Computed values

compound  symmetry  case  functional  remark  result
Li1 Pt3 Si6  Immm  -  DFT-r2SCAN  -  formation energy -0.4 eV per atom
Be1 Ca1 S6 Si2  I4/mcm  -  r2SCAN+rVV10  -  modulus of rigidity 25 GPa; Young's modulus (Y) 63 GPa
NaMgZnBeScSe5  Pm  -  HSEsol  -  calculated min. direct gap 1.88 eV; crystallographic density Dx 4.46 g cm⁻³; E_compound − E_competing phases 53 meV/atom
Ir1 Sm4 Tl1  F-43m  -  DFT-r2SCAN  -  crystallographic density Dx 9.85 g cm⁻³; E_compound − E_competing phases 11 meV/atom; density of states at the Fermi level 0.69 per eV per atom
Ba3AlO3NHF  Pnma  (010) surface  r2SCAN+rVV10  about 0.7 eV more on a face of like energy  E_vac − E_VBM (semilocal DFT) 2.19 eV; electron affinity (semilocal DFT) -1.61 eV
Ag1 Al2 In2 Li3 S10 Zn2  P1  -  DFT-HSE06  -  calculated band gap 2.8 eV
La1 Na1 O16 Zr7  R3  -  DFT-r2SCAN  -  crystallographic density Dx 5.56 g cm⁻³; E_compound − E_competing phases 2 meV/atom; cohesive energy per atom 7.24 eV per atom
Y2NiSb2  P-4m2  (001) surface  DFT-r2SCAN  -  r2SCAN energy change on adsorption of H2 without dissociation -0.15 eV
Hf1 N1 O3 Ta1  P2_1/c  -  DFT-r2SCAN  -  net magnetic moment μ 0.0 Bohr magnetons per atom
Ir5 Po2 Rh2 Sn6  P-3m1  -  DFT-r2SCAN  -  atomic volume 21 Å³ per atom
Bi2 Sr9 Te6  Cmc2_1  neutral tellurium vacancy (V_Te)  r2SCAN+rVV10  -  ΔM_tot per vacancy 0.00 μ_B
Bi2SeS2  P321  -  rev-vdW-DF2  -  atomic volume 28 Å³ per atom